DFT results

HSE06 predicts that the Au_Ga defect in zinc-blende GaAs (space group F-43m) (charge 0, spin 1, about C3v symmetry, nucleus: As with 3 Ga at 2.43 to 2.46 Å and 1 Au at 2.53 Å, 2.53 Å from the atom with the most spin, mean of 3 alike) (remark: the ground state is unsure; sensitive to the k-mesh; rough, as it's sensitive to the k-mesh) has a quadrupole coupling constant e²qQ/h of ⁷⁵As of 54.9 MHz and an electric field gradient asymmetry parameter of 0.27.